With AM05, we obtain for MnSe (F-43m, cubic) (spins ferromagnetic) an electronic DOS in a window of about ±0.4 eV centered on the Fermi energy of 0.650 states/eV per atom, a spin polarization near the Fermi level of -26.10 % and a maximum local spin moment of 4.221 μ_B. Calculations on ordered Hf₀.₂Ti₀.₈Se₂ (P-3m1, trigonal) (-2.4% biaxial strain in the (0001) plane) with LDA yield an electronic DOS in a window of about ±0.4 eV centered on the Fermi energy of 0.325 states/eV per atom. With r2SCAN, we obtain for SnCuO₂ (Pm, monoclinic) an electronic DOS in a window of about ±0.4 eV centered on the Fermi energy of 0.361 states/eV per atom. Calculations on Si₆C₅Ge (P3m1, trigonal) with PBE yield an electronic DOS in a window of about ±0.4 eV centered on the Fermi energy of 0.141 states/eV per atom. With PBE+D3(BJ), we obtain for TaWMo₂Se₈ (P3m1, trigonal) (+2% biaxial strain in the (0001) plane, other dimensions held) an electronic DOS in a window of about ±0.4 eV centered on the Fermi energy of 0.196 states/eV per atom, an energy difference ΔE with respect to the unstrained lattice of 10.58 meV/atom and a mean in-plane stress σ∥ (positive = tensile) of 4.153 GPa. With PBEsol, we obtain for FeGeSi (Ima2) (spins ferromagnetic) an electronic DOS in a window of about ±0.4 eV centered on the Fermi energy of 0.523 states/eV per atom, a spin polarization near the Fermi level of -32.01 % and a maximum local spin moment of 1.047 μ_B. With LDA, we obtain for WPdSi (Cm, monoclinic) (on the lattice of WGeSi) an electronic DOS in a window of about ±0.4 eV centered on the Fermi energy of 0.591 states/eV per atom. Calculations on FeRu (Pm-3m, cubic) (+2% biaxial strain in the (001) plane, other dimensions held) with PBEsol yield an electronic DOS in a window of about ±0.4 eV centered on the Fermi energy of 0.999 states/eV per atom, a maximum local spin moment of 2.539 μ_B, an energy difference ΔE with respect to the unstrained lattice of 14.00 meV/atom and a mean in-plane stress σ∥ (positive = tensile) of 9.284 GPa. With optB88-vdW, we obtain for Hf₃Nb₅C₂N₆ (Amm2, orthorhombic) (+2% biaxial strain in the (001) plane) an electronic DOS in a window of about ±0.4 eV centered on the Fermi energy of 0.350 states/eV per atom. With PBEsol, we obtain for In₂AuSb₃ (Cm, monoclinic) (Cm order) an electronic DOS in a window of about ±0.4 eV centered on the Fermi energy of 0.472 states/eV per atom and an energy per atom referenced to the Imm2 atomic arrangement of -3.601 meV/atom. Calculations on NbWSi₄ (P2₁/m, monoclinic) with PBE yield an electronic DOS in a window of about ±0.4 eV centered on the Fermi energy of 0.254 states/eV per atom. Calculations on LiLaVAs₂ (Pmmm, orthorhombic) (spins alternating (010) planes) with WC yield an electronic DOS in a window of about ±0.4 eV centered on the Fermi energy of 0.423 states/eV per atom and a maximum local spin moment of 2.280 μ_B. With BLYP, we obtain for Ru2Co2NiSi10 (Cm) (+3% biaxial strain in the (001) plane, other dimensions held) an electronic DOS in a window of about ±0.4 eV centered on the Fermi energy of 0.415 states/eV per atom. With rev-vdW-DF2, we obtain for ZrSn₃Se₅Te₃ (P3m1, trigonal) (on the lattice of ZrPt3Se5Te3) (remark: doubtful: the average over energy may be far from the value at the Fermi level itself, and can even change the other way) an electronic DOS in a window of about ±0.4 eV centered on the Fermi energy of 0.419 states/eV per atom. With PBEsol, we obtain for Au₄In₇Sb (Amm2, orthorhombic) (+3% uniaxial strain along [010], other dimensions held) (remark: doubtful) an electronic DOS in a window of about ±0.4 eV centered on the Fermi energy of 0.337 states/eV per atom. Calculations on pyrite-type IrO₂ (-1% biaxial strain in the (111) plane) with r2SCAN+D3(BJ)-ATM+SOC (remark: doubtful) yield an electronic DOS in a window of about ±0.4 eV centered on the Fermi energy of 0.572 states/eV per atom. Calculations on PbSi₅Ge₆ (P3m1, trigonal) (+3% uniaxial strain along [0001]) with LDA yield an electronic DOS in a window of about ±0.4 eV centered on the Fermi energy of 0.153 states/eV per atom. Calculations on SnSi₅C₃Ge₃ (P3m1, trigonal) (+1% uniaxial strain along [0001], other dimensions held) with WC yield an electronic DOS in a window of about ±0.4 eV centered on the Fermi energy of 0.134 states/eV per atom. Calculations on Pt₂Si (Pnma, orthorhombic) (on the lattice of Ni2Si) with PBE yield an electronic DOS in a window of about ±0.4 eV centered on the Fermi energy of 0.264 states/eV per atom. Calculations on Ti₃WSi₈ (Amm2, orthorhombic) (on the lattice of Ti3WAl8) with SCAN yield an electronic DOS in a window of about ±0.4 eV centered on the Fermi energy of 0.638 states/eV per atom. Calculations on Zr₄Co₇Ge₆ (Im-3m, cubic) (+1% uniaxial strain along [001], other dimensions held) with r2SCAN yield an electronic DOS in a window of about ±0.4 eV centered on the Fermi energy of 0.443 states/eV per atom, an energy difference ΔE with respect to the unstrained lattice of 1.328 meV/atom and a uniaxial stress (+ tensile, − compressive) of 2.954 GPa. Calculations on HfZr₂N₃ (P2/m, monoclinic) (-0.75% biaxial strain in the (001) plane) with PBE yield an electronic DOS in a window of about ±0.4 eV centered on the Fermi energy of 0.316 states/eV per atom, an energy difference ΔE with respect to the unstrained lattice of 1.849 meV/atom and a mean in-plane stress σ∥ (positive = tensile) of -3.333 GPa. Calculations on ordered Ta₂.₅Nb₀.₅CN₂ (Cm, monoclinic) (+3% uniaxial strain along [001], other dimensions held) with r2SCAN yield an electronic DOS in a window of about ±0.4 eV centered on the Fermi energy of 0.219 states/eV per atom and a uniaxial stress (+ tensile, − compressive) of 14.72 GPa. Calculations on SnSi₂ (P3m1, trigonal) (-1.2% biaxial strain in the (0001) plane) with PBE yield an electronic DOS in a window of about ±0.4 eV centered on the Fermi energy of 0.179 states/eV per atom and a mean in-plane stress σ∥ (positive = tensile) of -1.701 GPa. With LDA, we obtain for SnW₃S₇Se (P3m1, trigonal) an electronic DOS in a window of about ±0.4 eV centered on the Fermi energy of 0.090 states/eV per atom. Calculations on ordered Al₀.₅In₀.₅ (R-3m, rhombohedral) with PBE yield an electronic DOS in a window of about ±0.4 eV centered on the Fermi energy of 0.432 states/eV per atom. With LAK, we obtain for ordered Ta₀.₇₅Nb₀.₂₅Co₂ (R3m, rhombohedral) (spins ferromagnetic) an electronic DOS in a window of about ±0.4 eV centered on the Fermi energy of 0.797 states/eV per atom, a spin polarization near the Fermi level of -6.71 % and a maximum local spin moment of 1.577 μ_B. Calculations on Pb₃ZrNb₂O₉ (P4mm, tetragonal) (+0.8% uniaxial strain along [001]) with r2SCAN yield an electronic DOS in a window of about ±0.4 eV centered on the Fermi energy of 0.285 states/eV per atom, an energy difference ΔE with respect to the unstrained lattice of 0.544 meV/atom and a uniaxial stress (+ tensile, − compressive) of 1.654 GPa. With r2SCAN+D3(BJ)-ATM, we obtain for In6PAs3Sb2 (Cm) an electronic DOS in a window of about ±0.4 eV centered on the Fermi energy of 0.328 states/eV per atom. With PBEsol, we obtain for linnaeite (Co₃S₄) (+1.5% uniaxial strain along [001]) an electronic DOS in a window of about ±0.4 eV centered on the Fermi energy of 0.603 states/eV per atom, an energy difference ΔE with respect to the unstrained lattice of 1.394 meV/atom and a uniaxial stress (+ tensile, − compressive) of 2.415 GPa. With WC, we obtain for CoCu (Fd-3m, cubic) an electronic DOS in a window of about ±0.4 eV centered on the Fermi energy of 0.933 states/eV per atom, a spin polarization near the Fermi level of -64.67 % and a maximum local spin moment of 1.622 μ_B. With RPBE, we obtain for MnFeNi₂ (P4/mmm, tetragonal) (-1% biaxial strain in the (001) plane) an electronic DOS in a window of about ±0.4 eV centered on the Fermi energy of 0.959 states/eV per atom, a maximum local spin moment of 3.146 μ_B, an energy difference ΔE with respect to the unstrained lattice of 1.582 meV/atom and a mean in-plane stress σ∥ (positive = tensile) of -2.153 GPa.